At the r2SCAN with semicore states level, an O atom (bonded to 1 In, 1 Ga and 1 Zn at 1.83 to 2.02 Å) in low-density a-InGaZnO₄ (ρ = 5.24 g/cm³) (defect-free, quenched sample 2) (remark: such values missed their lab check; a learned potential made the glass) shows a ¹⁷O quadrupole coupling constant (C_Q) of 4.86 MHz.